formula	space group	theory	result
BaTiN2	P4/nmm	DFT (r2SCAN)	Ba root mean square displacement (1D RMSD) at 0 K 0.037 Å; Ti root mean square displacement (1D RMSD) at 0 K 0.038 Å; N root mean square displacement (1D RMSD) at 0 K 0.059 Å
SrAl2(PO4)2F2	P212121	DFT (r2SCAN)	Sr root mean square displacement (1D RMSD) at 0 K 0.045 Å; Al root mean square displacement (1D RMSD) at 0 K 0.042 Å; P root mean square displacement (1D RMSD) at 0 K 0.037 Å; O root mean square displacement (1D RMSD) at 0 K 0.054 Å; F root mean square displacement (1D RMSD) at 0 K 0.056 Å
marcasite iron disulfide	Pnnm	DFT (r2SCAN)	Fe root mean square displacement (1D RMSD) at 0 K 0.034 Å; S root mean square displacement (1D RMSD) at 0 K 0.041 Å
sodium tetrahydroxocuprate(II) (Na2Cu(OH)4)	Pna21	DFT (r2SCAN)	Na root mean square displacement (1D RMSD) at 0 K 0.066 Å; Cu root mean square displacement (1D RMSD) at 0 K 0.045 Å; O root mean square displacement (1D RMSD) at 0 K 0.068 Å; H root mean square displacement (1D RMSD) at 0 K 0.141 Å
wadsleyite-type zinc silicate	-	DFT (r2SCAN)	Zn root mean square displacement (1D RMSD) at 0 K 0.042 Å; Si root mean square displacement (1D RMSD) at 0 K 0.039 Å; O root mean square displacement (1D RMSD) at 0 K 0.053 Å
LaNi2In	Pmma	DFT (r2SCAN)	La root mean square displacement (1D RMSD) at 0 K 0.038 Å; Ni root mean square displacement (1D RMSD) at 0 K 0.047 Å; In root mean square displacement (1D RMSD) at 0 K 0.040 Å
LiYSeS	R3m	DFT (r2SCAN)	Li root mean square displacement (1D RMSD) at 0 K 0.119 Å; Y root mean square displacement (1D RMSD) at 0 K 0.041 Å; Se root mean square displacement (1D RMSD) at 0 K 0.043 Å; S root mean square displacement (1D RMSD) at 0 K 0.053 Å
CoInTeO6	P312	r2SCAN+U	Co root mean square displacement (1D RMSD) at 0 K 0.033 Å; In root mean square displacement (1D RMSD) at 0 K 0.032 Å; Te root mean square displacement (1D RMSD) at 0 K 0.027 Å; O root mean square displacement (1D RMSD) at 0 K 0.051 Å
ScGaO3	R-3	DFT (r2SCAN)	Sc root mean square displacement (1D RMSD) at 0 K 0.040 Å; Ga root mean square displacement (1D RMSD) at 0 K 0.036 Å; O root mean square displacement (1D RMSD) at 0 K 0.053 Å
CsBiZnTe3	Cmcm	r2SCAN+rVV10	Cs root mean square displacement (1D RMSD) at 0 K 0.051 Å; Bi root mean square displacement (1D RMSD) at 0 K 0.039 Å; Zn root mean square displacement (1D RMSD) at 0 K 0.052 Å; Te root mean square displacement (1D RMSD) at 0 K 0.042 Å
ZrTeSeS	P21/m	r2SCAN+rVV10	Zr root mean square displacement (1D RMSD) at 0 K 0.038 Å; Te root mean square displacement (1D RMSD) at 0 K 0.040 Å; Se root mean square displacement (1D RMSD) at 0 K 0.044 Å; S root mean square displacement (1D RMSD) at 0 K 0.049 Å
Gd5In3O	I4/mcm	DFT (r2SCAN)	Gd root mean square displacement (1D RMSD) at 0 K 0.038 Å; In root mean square displacement (1D RMSD) at 0 K 0.041 Å; O root mean square displacement (1D RMSD) at 0 K 0.058 Å
ErCo(CN)6	P63/mmc	DFT (r2SCAN)	Er root mean square displacement (1D RMSD) at 0 K 0.032 Å; Co root mean square displacement (1D RMSD) at 0 K 0.038 Å; C root mean square displacement (1D RMSD) at 0 K 0.065 Å; N root mean square displacement (1D RMSD) at 0 K 0.080 Å
AgGaSiSe4	I-4	r2SCAN+rVV10	Ag root mean square displacement (1D RMSD) at 0 K 0.051 Å; Ga root mean square displacement (1D RMSD) at 0 K 0.046 Å; Si root mean square displacement (1D RMSD) at 0 K 0.049 Å; Se root mean square displacement (1D RMSD) at 0 K 0.044 Å
Zn2Ge2As3P	C2	DFT (r2SCAN)	Zn root mean square displacement (1D RMSD) at 0 K 0.047 Å; Ge root mean square displacement (1D RMSD) at 0 K 0.040 Å; As root mean square displacement (1D RMSD) at 0 K 0.040 Å; P root mean square displacement (1D RMSD) at 0 K 0.048 Å
KMnPO3F3	P21/c	r2SCAN+U	K root mean square displacement (1D RMSD) at 0 K 0.063 Å; Mn root mean square displacement (1D RMSD) at 0 K 0.042 Å; P root mean square displacement (1D RMSD) at 0 K 0.043 Å; O root mean square displacement (1D RMSD) at 0 K 0.062 Å; F root mean square displacement (1D RMSD) at 0 K 0.066 Å
silver zinc phosphate (AgZnPO4)	P21/c	DFT (r2SCAN)	Ag root mean square displacement (1D RMSD) at 0 K 0.049 Å; Zn root mean square displacement (1D RMSD) at 0 K 0.045 Å; P root mean square displacement (1D RMSD) at 0 K 0.043 Å; O root mean square displacement (1D RMSD) at 0 K 0.064 Å
ScAlCO	R-3m	DFT (r2SCAN)	Sc root mean square displacement (1D RMSD) at 0 K 0.043 Å; Al root mean square displacement (1D RMSD) at 0 K 0.043 Å; C root mean square displacement (1D RMSD) at 0 K 0.053 Å; O root mean square displacement (1D RMSD) at 0 K 0.053 Å
Ba2TmInSe5	Cmc21	r2SCAN+rVV10	Ba root mean square displacement (1D RMSD) at 0 K 0.040 Å; Tm root mean square displacement (1D RMSD) at 0 K 0.036 Å; In root mean square displacement (1D RMSD) at 0 K 0.042 Å; Se root mean square displacement (1D RMSD) at 0 K 0.044 Å
MgP2	Pna21	DFT (r2SCAN)	Mg root mean square displacement (1D RMSD) at 0 K 0.060 Å; P root mean square displacement (1D RMSD) at 0 K 0.053 Å
LaPS4	I41/acd	r2SCAN+rVV10	La root mean square displacement (1D RMSD) at 0 K 0.039 Å; P root mean square displacement (1D RMSD) at 0 K 0.048 Å; S root mean square displacement (1D RMSD) at 0 K 0.056 Å
In6AsO12	R-3	DFT (r2SCAN)	In root mean square displacement (1D RMSD) at 0 K 0.036 Å; As root mean square displacement (1D RMSD) at 0 K 0.035 Å; O root mean square displacement (1D RMSD) at 0 K 0.056 Å
ZnCoCr4O8	F-43m	r2SCAN+U	Zn root mean square displacement (1D RMSD) at 0 K 0.039 Å; Co root mean square displacement (1D RMSD) at 0 K 0.039 Å; Cr root mean square displacement (1D RMSD) at 0 K 0.035 Å; O root mean square displacement (1D RMSD) at 0 K 0.050 Å
strontium dodecahydro-closo-dodecaborate (SrB12H12)	P31c	DFT (r2SCAN)	Sr root mean square displacement (1D RMSD) at 0 K 0.048 Å; B root mean square displacement (1D RMSD) at 0 K 0.063 Å; H root mean square displacement (1D RMSD) at 0 K 0.135 Å
RbPrSe2	R-3m	r2SCAN+rVV10	Rb root mean square displacement (1D RMSD) at 0 K 0.052 Å; Pr root mean square displacement (1D RMSD) at 0 K 0.037 Å; Se root mean square displacement (1D RMSD) at 0 K 0.044 Å
potassium tetrafluoroindate (KInF4)	Pnma	DFT (r2SCAN)	K root mean square displacement (1D RMSD) at 0 K 0.063 Å; In root mean square displacement (1D RMSD) at 0 K 0.038 Å; F root mean square displacement (1D RMSD) at 0 K 0.072 Å
chalcopyrite copper indium diselenide	I-42d	DFT (r2SCAN)	Cu root mean square displacement (1D RMSD) at 0 K 0.055 Å; In root mean square displacement (1D RMSD) at 0 K 0.042 Å; Se root mean square displacement (1D RMSD) at 0 K 0.043 Å
lutetium carbodiimide (Lu2(CN2)3)	R-3c	DFT (r2SCAN)	Lu root mean square displacement (1D RMSD) at 0 K 0.033 Å; C root mean square displacement (1D RMSD) at 0 K 0.059 Å; N root mean square displacement (1D RMSD) at 0 K 0.065 Å
BaYAgO3	P21/m	DFT (r2SCAN)	Ag root mean square displacement (1D RMSD) at 0 K 0.046 Å; Ba root mean square displacement (1D RMSD) at 0 K 0.042 Å; Y root mean square displacement (1D RMSD) at 0 K 0.037 Å; O root mean square displacement (1D RMSD) at 0 K 0.059 Å
ZrTi3N4	Pm-3m	DFT (r2SCAN)	Zr root mean square displacement (1D RMSD) at 0 K 0.030 Å; Ti root mean square displacement (1D RMSD) at 0 K 0.042 Å; N root mean square displacement (1D RMSD) at 0 K 0.051 Å
Sr2CdAs2	Cmc21	r2SCAN+rVV10	Sr root mean square displacement (1D RMSD) at 0 K 0.045 Å; Cd root mean square displacement (1D RMSD) at 0 K 0.042 Å; As root mean square displacement (1D RMSD) at 0 K 0.044 Å
alpha-triphosphorus pentanitride	C2/c	DFT (r2SCAN)	P root mean square displacement (1D RMSD) at 0 K 0.038 Å; N root mean square displacement (1D RMSD) at 0 K 0.057 Å